SiO2/4H-SiC (polar faces), O atom (bonded to 2 Si at 1.58 to 1.75 Å with an angle of 155°; 2.3 Å from the defect's centre; 1.6 Å into the amorphous SiO2 from the interface at the C face (000-1) of 4H-SiC) at interstitial H (charge -1; 1.7 Å into the amorphous SiO2 from the interface at the C face (000-1) of 4H-SiC) in a stack by HSE06 hybrid DFT (remark: one small model of the interface; atoms move off their sites) → net charge on O from ground-state IAO population analysis -0.93 e
model 3 of the SiO2/Si(001) interface, O atom (bonded to 2 Si at 1.63 to 1.66 Å with an angle of 145°; 2.5 Å from the defect's centre; 0.1 Å into the Si from the interface) at a regular Si-Si bond with added S (charge 0; 1.5 Å into the Si from the interface) in a stack by HSE06 hybrid DFT (remark: one small model of the interface) → net charge on O from ground-state IAO population analysis -0.88 e
interface model of monoclinic HfO2(001) on a-SiO2, O atom (bonded to 1 Si at 1.65 Å and 2 Hf at 2.11 to 2.44 Å; 1.5 Å from the defect's centre; 0.3 Å into the monoclinic HfO2 from the interface) at an O vacancy (charge +2; 1.8 Å into the monoclinic HfO2 from the interface) in a stack by HSE06 hybrid DFT (remark: one small model of the interface; atoms move off their sites) → net charge on O from ground-state IAO population analysis -0.88 e
HfO2/Si(001), O atom (bonded to 3 Hf at 2.03 to 2.16 Å; 7.2 Å into the amorphous HfO2 from the interface) in a stack by HSE06 hybrid DFT (remark: one small model of the interface) → net charge on O from ground-state IAO population analysis -0.75 e
cation-terminated In0.5Ga0.5As(001) capped with Al2O3, O atom (bonded to 3 Al at 1.76 to 1.95 Å; 5.8 Å into the amorphous Al2O3 from the interface) in a stack by HSE06 hybrid DFT (remark: one small model of the interface; the alloy is an ordered stand-in) → net charge on O from ground-state IAO population analysis -0.89 e
amorphous HfO2 on amorphous Al2O3, O atom (bonded to 2 Al at 1.85 to 2.04 Å and 1 Hf at 2.19 Å; 2.3 Å from the defect's centre; 1.2 Å into the amorphous Al2O3 from the interface) at an O vacancy (charge +2; 0.5 Å into the amorphous Al2O3 from the interface) in a stack by HSE06 hybrid DFT (remark: one small model of the interface; includes a wider rearrangement of the stack) → net charge on O from ground-state IAO population analysis -0.84 e
amorphous HfO2 film on amorphous InGaZnO4, O atom (bonded to 1 In at 2.14 Å and 3 Hf at 2.21 to 2.40 Å; 1.5 Å into the amorphous HfO2 from the interface) in a stack by HSE06 hybrid DFT (remark: one small model of the interface) → net charge on O from ground-state IAO population analysis -0.83 e
amorphous SiO2 film on amorphous InGaZnO4, O atom (bonded to 2 Ga at 1.84 Å and 1 In at 2.34 Å; 1.7 Å from the defect's centre; 3.9 Å into the amorphous InGaZnO4 from the interface) at a Ga vacancy with added H (charge -2; 2.9 Å into the amorphous InGaZnO4 from the interface) in a stack by HSE06 hybrid DFT (remark: one small model of the interface; includes a wider rearrangement of the stack) → net charge on O from ground-state IAO population analysis -0.80 e